First-principles data

Q: What does r²SCAN+rVV10 give for HfTe$_2$S$_6$ in #12?
A: The mass density is 4.75 g/cm³.

Task: estimate the r²SCAN+rVV10 result for Ga$_2$Te$_2$BrCl in #8.
Answer: distance to the convex hull 50 meV per atom, cohesive energy 3.03 eV/atom, mass density 4.46 g/cm³ and formation energy per atom including spin-orbit coupling -0.719 eV/atom

Task: estimate the DFT-r2SCAN result for Sc4SeS3 in P63/mmc.
Answer: incompressibility 102 GPa

Q: What does DFT-HSE06 give for BaTaV$_2$O$_8$ in #1?
A: The computed energy band gap is 1.9 eV.